{"compound": "low-density amorphous structure of InGaZnO₄ at 5.53 grams per cubic centimetre", "system": "O atom (bonded to 1 In, 1 Ga and 1 Zn; to 1 In, 1 Ga and 2 Zn without the defect; 3.09 Å from the defect) at an O vacancy (charge +2; the missing O was bonded to 2 In, 1 Ga and 1 Zn; nearest metals Ga at 2.2 Å, In at 2.3 Å, In at 2.6 Å, Zn at 3.7 Å and Zn at 3.7 Å)", "method": "LAK on r2SCAN geometries", "remark": "such values missed their lab check; a learned potential made the glass; includes a lasting rearrangement of the glass", "quadrupole coupling C_Q of ¹⁷O [MHz]": 4.45}
{"compound": "aqueous half-reaction [CrO2F3(OH)]²⁻ + 3 H⁺ + 3 e⁻ ⇌ [CrF3(OH)2(H2O)]²⁻", "method": "PBE0-D3(BJ)/SMD//B3LYP-D4 with 12 explicit outer waters", "remark": "the method's mean absolute error on like measurements is 0.19 V", "standard reduction potential vs SHE [V]": 1.87}
{"compound": "amorphous SiO2 with 4.1 OH per nm²", "system": "Mo(C6H6)2 adsorbed on a full inhibitor layer of (dimethylamino)trimethylsilane (bound by SiMe3(NMe2) + H* → SiC3H9* + C2H7N; 2.8 per nm²), less one molecule per cell,, 1.45 nm² cell", "method": "r2SCAN+rVV10", "remark": "not checked against measurements; a structure isn't fully relaxed; one patch of a glass that a learned potential made; the slab has a lower form", "molecular adsorption energy (negative if bound) [eV]": -0.71}
{"compound": "antipolar orthorhombic (Pbca) ZrO2 with Mg on 3.12% of the cation sites and compensating vacancies on 1.56% of the O sites", "system": "clamped to the polar phase's (001) plane at -2% biaxial strain, in its own lowest orientation, one quasi-random Zr31MgO63 cell", "method": "r2SCAN+rVV10", "remark": "not checked against measurements", "energy relative to the polar Pca21 film [meV per formula unit]": -41.4}